Formula, Symmetry, System, Theory, Remark, Result, lab value
Na2PtH6 (sodium platinum hydride), "Fm-3m, #225", "lithium substitutional on sodium (Li_Na), substituted fraction x = 1/8", r2SCAN, -, a 7.186 Å; mean distance between the dopant and its 12 nearest neighbours 2.485 Å; atomic volume change ΔΩ/Ω0 -2.467 %, -
rhombohedral Sb, "R-3m, #166", "(0001) surface plane, 7.4 Å thick film", PBEsol, doubtful, work function 4.37 eV, "Sb (R-3m): work function 4.55 eV (polycrystal, preferred literature value)"
CdI2-type FeBr2, P-3m1, "sheet, 1 layer", PBE, -, density of states N(E) averaged over approximately EF ± 0.2 eV 0.864 states/eV per atom; spin polarization near the Fermi level -100 %; largest local spin magnetic moment μ_spin 3.384 μB, -
Hf4ZrN5, Immm, -, PBEsol, -, formation enthalpy -1.96 eV/atom, -
W2Mo2SSe7, "P3m1, #156", "niobium substitutional on tungsten (Nb_W) (site 2 of 2), substituted fraction x = 1/6", PBE+D3(BJ), -, energy of substitution -0.80 eV, -
HfMoN2 (hafnium molybdenum nitride), "P-6m2, #187", "(11-20) surface plane, 6.0 Å thick film", PBEsol, -, density of states N(E) averaged over approximately EF ± 0.2 eV 0.894 states/eV per atom, -
WReO6, Cmmm, "neutral O vacancy (site 6 of 6), 24-atom cell", PBE, -, density of states N(E) averaged over approximately EF ± 0.4 eV 0.272 states/eV per atom, -
RbNaHI, "P4mm, #99", "tellurium substitutional on iodine (Te_I), x_Te = 12.5%", LDA, -, net magnetic moment of the simulation cell (spin only) 1 μB; largest local spin magnetic moment μ_spin 0.546 μB, -
low cristobalite (SiO2), -, "(001) surface plane, 5.3 Å thick film", rev-vdW-DF2, doubtful: it includes the strain energy of another functional's geometry, surface energy γ 1.98 J m-2, SiO2 (phase not stated): mean surface energy 0.307 J/m² (silica)
CoAuCuIn intermetallic, "F-43m, #216", "(110) surface plane, 6.4 Å thick film", PW91, -, density of states N(E) averaged over approximately EF ± 0.2 eV 0.842 states/eV per atom, -
CuPt-ordered InAlP2, R3m, "(11-20) surface, 10.0 Å film", HSE03, -, E_vac − E_CBM 4.25 eV, -
GaAlSb2 (gallium aluminum antimonide), "R3m, #160", "(11-20) surface plane, 8.6 Å thick film", PBE, -, VBM depth below vacuum 4.62 eV, -
CaSi2, -, "(11-20) film, about 10 Å thick", PBE, -, work function 3.96 eV, -
GaInAsBi, "P3m1, #156", "(11-20) surface plane, 4.3 Å thick film", PBEsol, -, E_vac − E_CBM 3.39 eV, -
In4Ga2P3SbAs2, "Cm, #8", -, PBEsol, -, mean separation ⟨d⟩ between antimony and its 4 closest neighbors 2.750 Å; mean separation ⟨d⟩ between arsenic and its 4 closest neighbors 2.571 Å, -
C, Fd-3m, -, TASK, -, calculated width of the largest electronic gap close to EF 4.307 eV; calculated energy separation between the highest filled and lowest empty states 4.307 eV, "band gap 5.6 eV (diamond, 300 K)"
wurtzite ZnSe, "P6_3mc, #186", "(10-10) surface plane, 7.0 Å thick film", HSE06+D3(BJ), -, calculated energy band gap 2.85 eV, "bulk ZnSe (wurtzite, P63mc): band gap 2.8 eV"
PbCdSSe, "P3m1, #156", "(11-20) surface plane, 8.1 Å thick film", r2SCAN, -, E_vac − E_CBM 3.84 eV, -
Sn2S3Te, "P3m1, #156", "arsenic substitutional on tellurium (As_Te), substituted fraction x = 1/4", r2SCAN+rVV10, -, density of states N(E) averaged over approximately EF ± 0.4 eV 0.200 states/eV per atom, -
InScN2 (indium scandium nitride), "Pmmn, #59", -, PET-MAD-S 1.6 (machine-learned potential), -, Debye temperature (elastic) 612.3 K, -
SnPb2CGe2, "I-4m2, #119", "(100) surface plane, 4.2 Å thick film", rev-vdW-DF2, -, work function 4.28 eV, -
MgZnO2 (magnesium zinc oxide), "P4/mmm, #123", "neutral fluorine interstitial (F_i), 32 atoms per supercell, pure elements as reference", SevenNet-l3i5 (machine-learned potential), -, defect formation energy 0.96 eV, -
In3SbAs2, "Cmc2_1, #36", -, MACE-MPA-0+D3(BJ) (machine-learned potential), -, polycrystalline transverse sound velocity 1.849 km s⁻¹; Debye temperature (elastic) 197.6 K, -
Mn3Ir intermetallic, "P6_3/mmc, #194", -, PBE, -, density of states N(E) averaged over approximately EF ± 0.4 eV 1.075 states/eV per atom, -